compound & space group & system & functional & remark & result \\
\hline
Sc$_8$AgAu$_3$Hg$_2$Al$_2$ & Cm & - & GGA-PBEsol & - & calculated band gap 0.0 eV \\
α-Rb$_2$Te & Pnma & (010)-oriented surface, film 11.0 angstroms in thickness & r²SCAN+SOC & doubtful: it includes the strain energy of another functional's geometry & γ$_{surf}$ 0.2 J/m2 \\
eulytine (Bi$_4$Si$_3$O$_{12}$) & - & Ti on the Bi site (TiBi), 1 out of 8 & TM & - & total spin moment m$_s$ of the cell 1 μB; largest on-site spin moment 0.819 μB \\
WMn2Ga & Fm-3m & - & mBEEF & - & density of states N(E) averaged over approximately E$_F$ ± 0.2 eV 0.556 states/eV per atom; average v$_F$ 2.890 10⁵ m/s; spin polarization ratio near the Fermi energy 0.69 %; largest on-site spin moment 2.910 μB \\
RbKAgP & Amm2 & neutral Ag vacancy defect (VAg), periodic cell with 32 atoms & HSE & - & calculated max. energy gap near E$_F$ 1.396 eV; calculated gap between the highest occupied and lowest unoccupied levels 0.000 eV \\
orthorhombic SrZrO$_3$ & Pnma & - & HSE & - & strong-absorption onset (α = 10 μm⁻¹) 5.789 eV; optical reflectivity at a wavelength of 589 nm 11.18 %; RI at 589 nm 2.005; extinction coefficient at 589 nm 0.000; RI at 193 nm 2.642; extinction coefficient at 193 nm 0.500 \\
Zr2Ni2Ag & P4/mbm & - & DFT-LDA & doubtful: it includes the strain energy of another functional's geometry & heat of formation -0.4 eV atom⁻¹ \\
Cs$_2$BaCd$_2$S$_4$ & C2/m & - & optB88-vdW & - & V/N 32 A^3/atom \\